First-principles data

compound	symmetry	case	method	strain energy per atom [meV/atom]	stress along the uniaxial loading direction (positive for tension) [GPa]
orthorhombic Pt4Pd2Ge3	Amm2	uniaxial strain ∥ [010]: -1%	PET-OMat-S (machine-learned potential)	0.381	-0.801